compound  space group  system  method  result
ZrTa3Nb4  P4/mmm  Ti substituting for Zr, 1 in 4  r2SCAN+SOC  electronic DOS in a window of about ±0.4 eV centered on the Fermi energy 1.441 states/eV per atom
MgY₂F₈(001)  C2/m  8.6 Å thick film  HISS  CBM depth below vacuum 0.9 eV
ordered Ta₀.₄Nb₀.₆Ru  P2/m  -  DFT-r2SCAN  lattice parameter along the a axis 6.927 Å; lattice parameter b 3.072 Å; lattice constant c 7.461 Å
Mo₃Ru  Pm3̄n  Ag atom occupying a Ru lattice site, 1 of 8 replaced  DFT-r2SCAN  lattice parameter along the a axis 4.966 Å; doped-site bond distance d_avg, averaged over the 12 nearest neighbours 2.816 Å; change in average atomic volume 0.489 %